Calculated properties

Crystal  Symmetry  Method  Occupied V d-band center [eV]
monoclinic Ti₂V₃C₄  C2/m  r2SCAN  -3.32